The complex formed by W replacing Hf and La replacing Hf in monoclinic hafnium oxide (charge -1, spin 1, about C1 symmetry, nucleus: La with 7 O at 2.24 to 2.45 Å, part of the defect, 3.36 Å from the atom with the most spin) was studied in DD-PBE0 on HSE06 geometries (remark: hardly checked against measurements for such a metal; the isotropic part lacks core polarization), where its isotropic ¹³⁹La hyperfine coupling a equals 4.87 MHz and its axial ¹³⁹La hyperfine coupling b (A∥ = a + 2b) equals 0.57 MHz.
The etch step (*C)3Si• + SF6(g) → (*C)3SiF + SF5(g) (the dangling bond taking F from SF6) on hydrogen-terminated 4H-SiC(0001) with one Si-H bond per top-layer Si atom (simulation box with 0.98 nm² in-plane area) was studied in rev-vdW-DF2//r2SCAN+rVV10 (remark: not checked against measurements; on the hexagonally stacked one of this polytype's two terraces), where its adsorption energy before reaction (negative if bound) equals -0.16 eV, its reaction energy (from the separated reactants to the separated products) equals -2.39 eV, its reaction energy (from the separated reactants to the adsorbed products, before desorption) equals -2.66 eV and its desorption energy of the gaseous product equals 0.26 eV.
Within r2SCAN+rVV10, an isolated Al adatom on Cu(100) under 1.5% biaxial tensile strain (remark: not checked against measurements) is found to have a hopping diffusion barrier in the easiest direction of 0.571 eV and a barrier for exchange with a surface atom of 0.661 eV.
Within r2SCAN+rVV10, the reaction AsH2* + H* → AsH* + H2(g) (elimination from an adsorbed fragment; the group's H leaves with the other site's H) at two bonded surface atoms (Ga-AsH2 and Sb-H) on otherwise clean (110)-oriented GaSb surface (slab model with a 1.58 nm² lateral cell) (remark: not checked against measurements) is found to have a reaction energy (to the separated products, at the best site found) of 0.25 eV.
Within r2SCAN+rVV10, a wurtzite AlN(0001) capacitor with shorted TiC(110) electrodes (8 cation planes thick, rock-salt TiC strained to fit the film, single domain, at the interface that the polarization points away from) (remark: not checked against measurements; an electrode reconstructed; an interface reacted) is found to have an areal density of contacts from the film's N to the electrode's C of 2.4 per nm², a shortest length of contacts from the film's N to the electrode's C of 1.44 Å, a mean length of contacts from the film's N to the electrode's C of 1.48 Å, an areal density of contacts from the film's N to the electrode's Ti of 14.4 per nm², a shortest length of contacts from the film's N to the electrode's Ti of 1.98 Å and a mean length of contacts from the film's N to the electrode's Ti of 2.18 Å.
La on Hf's site next to La on Hf's site in HfSiO4 [I41/amd] (charge 0, spin 1, about C1 symmetry, nucleus: O with 1 Si at 1.60 Å, 1 Hf at 2.11 Å and 1 La at 2.52 Å, 7.0 Å from the atom with the most spin) was studied in r2SCAN on HSE06 geometries (remark: the defect's images may have set the spin's place; in a test radical the isotropic part was over 25% off the all-electron value), where its isotropic ¹⁷O hyperfine coupling a equals -8.48 MHz and its axial ¹⁷O hyperfine coupling b (A∥ = a + 2b) equals -12.4 MHz.
Within HSE06 hybrid DFT, a Ge dangling bond back-bonded to three Ge atoms near the SiO₂/Ge(001) interface (0.7 Å into the Ge from interface 1, total charge 0, reaction: Ge• + HCl → Ge-Cl + H) (remark: one path at one site in one model; the released atom ends up bonded, not free; an end point may not be fully relaxed; the reactants have a lower arrangement; not checked against measurements) is found to have an energy of the initial state relative to the neutral dangling bond alone and HCl in the gas of 0.90 eV.
Within r2SCAN meta-GGA, the complex formed by a vacant P site and N replacing P in cubic gallium phosphide (charge state +1, C1 symmetry) is found to have a bond length N-Ga (the shortest at the defect, 64-site cell, one k-point) of 1.957 Å and a net spin moment of 0 μB.